{"formula": "AlLi₂BS₄", "sg": "I4̄, no. 82", "case": "wavelength: 1064", "xc": "at 1064 nm, r2SCAN carried to HSE06's gap by Miller's rule", "largest phase-matchable effective SHG coefficient at 1064 nm [pm/V]": 0.00, "NLO FOM d²/n³ (phase-matched, 1064 nm) [pm²/V²]": 0.00, "powder SHG coefficient at 1064 nm [pm/V]": 3.83, "maximum SHG coefficient d for parallel pump and harmonic polarizations at 1064 nm [pm/V]": 5.23}
{"formula": "SrPbTi2O6", "sg": "Pmc21", "case": "wavelength: 1064", "xc": "at 1064 nm, r2SCAN carried to HSE06's gap by Miller's rule", "largest phase-matchable effective SHG coefficient at 1064 nm [pm/V]": 5.81, "NLO FOM d²/n³ (phase-matched, 1064 nm) [pm²/V²]": 2.66, "powder SHG coefficient at 1064 nm [pm/V]": 10.13, "maximum SHG coefficient d for parallel pump and harmonic polarizations at 1064 nm [pm/V]": 16.01}
{"formula": "TlNO₃", "sg": "R3m, no. 160", "case": "wavelength: 1064", "xc": "at 1064 nm, r2SCAN carried to HSE06's gap by Miller's rule", "largest phase-matchable effective SHG coefficient at 1064 nm [pm/V]": 5.45, "NLO FOM d²/n³ (phase-matched, 1064 nm) [pm²/V²]": 5.53, "powder SHG coefficient at 1064 nm [pm/V]": 4.18, "maximum SHG coefficient d for parallel pump and harmonic polarizations at 1064 nm [pm/V]": 6.38}